Simulation summary

* MnAsSe₄, Ti(Mn) defect in a sheet, doped with 25% titanium: PBEsol+DMFT max. long-lived d moment (PM state) 2.590 μ_B, largest instantaneous d-shell magnetic moment 2.949 μ_B
* LiNbOsSn in F-43m, #216: PBEsol+DMFT max. long-lived d moment (PM state) 0.000 μ_B, largest instantaneous d-shell magnetic moment 1.694 μ_B
* Ta5Sb4 in I4/m, (001) surface, 7.0 Å film: r²SCAN specific surface energy 1.77 J/m²
* Mn₃CrGa₂ in Amm2, #38: TPSS density of electronic states g(E) within roughly 0.4 eV on either side of the Fermi level 0.870 states/eV per atom
* CoSn4 in Ccce, (010) surface, 5.7 Å film: PBEsol+DMFT computed energy band gap 0.00 eV
* YTeBr in Pmmn, #59: LDA (remark: without LO-TO splitting) top zone-centre optical mode 205 cm-1
* YNiIn2 in Cmcm, (001) surface, 7.3 Å film: r²SCAN mean nearest-neighbour distance 2.683 Å, film thickness (nucleus to nucleus) 6.479 Å, shortest interatomic contact 2.608 Å
* NbMo3S8 in Cm, sheet, 1 layer: rev-vdW-DF2 density of electronic states g(E) within roughly 0.2 eV on either side of the Fermi level 0.283 states/eV per atom
* Ge6SnSe8 in R-3, sheet, 1 layer: r²SCAN E_vac − E_CBM 4.71 eV
* PtAu₂ in I4/mmm, #139, neutral Auᵢ defect, supercell size: 27 atoms: revTPSS (remark: doubtful) density of electronic states g(E) within roughly 0.4 eV on either side of the Fermi level 0.573 states/eV per atom
* Zr₄WZn₃ in P4/mmm, #123, (110) face, 7.1 Å thick layer: r²SCAN vacuum work function 4.20 eV
* La2Pt2Pd4B in I4/mmm: MACE-MPA-0 (machine-learned potential) volume per atom 17.7 Å^3/atom
* NbMoSi in P-62m, #189, (10-10) face, 11.9 Å thick layer: HSE06 (remark: doubtful: it includes the strain energy of another functional's geometry) specific surface energy 2.98 J/m²
* Hf₄SnS₁₀ in C2/m, #12: HSE06+D3 computed energy band gap 1.79 eV
* RhCoZnGa in F-43m, #216, Hg(Ga) defect, on 1 of 8 sublattice sites: r²SCAN (remark: doubtful) energy of substitution 2.42 eV
* Y5Sn3 in I4/mcm, (100) surface, 11.9 Å film: r²SCAN computed energy band gap 0.00 eV
* RbTlC₂O₆ in R-3, #148, neutral Heᵢ defect, supercell size: 40 atoms: HSE12 computed maximum gap around the Fermi energy 3.894 eV, computed electronic gap between occupied and empty levels 3.894 eV
* GdNbO4 in I41/a: HISS net magnetic moment μ 1.17 μB/atom
* FeB-type TiSi in Pnma, Pt substituting for Si, 1 in 16: PBEsol energy of substitution 0.65 eV
* La4PdPt3Ge4N4 in I-42m: PBEsol+DMFT max. long-lived d moment (PM state) 0.023 μ_B, largest instantaneous d-shell magnetic moment 0.752 μ_B, quasiparticle mass enhancement factor m*/mb 1.004
* Ba₂SrTi₃O₉ in Cmm2, #35, neutral V(O) defect (site 2 of 4), 30-atom cell, μi = μi(pure element): r²SCAN ΔEf 5.79 eV
* Sn₃S₄Se₂, free-standing 2D crystal: r²SCAN E_vac − E_CBM 5.18 eV
* Ca2Al2O5 in Ima2, Ge substituting for Al (4-fold site), 1 in 8: r2SCAN+D3(BJ)-ATM total spin magnetic moment of the cell 1 μ_B, maximum local spin moment 0.174 μ_B
* V4W3Mn in P4/mmm: r2SCAN+rVV10 density of electronic states g(E) within roughly 0.4 eV on either side of the Fermi level 0.648 states/eV per atom
* bismuth niobate (BiNbO₄) in I4₁/a, #88, neutral V(O) defect, 24-atom cell, μi = μi(pure element): PBEsol ΔEf 4.86 eV
* CrB-type scandium monosilicide, substitutional Na on the Sc site, 1 out of 14: r²SCAN density of electronic states g(E) within roughly 0.4 eV on either side of the Fermi level 0.481 states/eV per atom
* La₆SnO₁₂ in R-3, #148, neutral Oᵢ defect, supercell size: 38 atoms: HSE03 density of electronic states g(E) within roughly 0.4 eV on either side of the Fermi level 0.667 states/eV per atom
* VPd3Te8 in C2/m: PBEsol+DMFT (remark: not the ground state) max. long-lived d moment (PM state) 2.216 μ_B, largest instantaneous d-shell magnetic moment 2.663 μ_B
* Ir₃Pt in R-3m, #166, (11-20) face, 6.8 Å thick layer: LDA vacuum work function 4.86 eV
* Y6In2CO in Fm-3m: r²SCAN density of electronic states g(E) within roughly 0.4 eV on either side of the Fermi level 0.405 states/eV per atom
* RuNiGe₄ in Fmmm, #69: PBEsol density of electronic states g(E) within roughly 0.4 eV on either side of the Fermi level 0.412 states/eV per atom
* Ba₂Sr₃Ca₄ in C2/m, #12: MACE-MPA-0 (machine-learned potential) lowest q = 0 optical phonon frequency ν_opt (minus sign if imaginary) 48.34 cm-1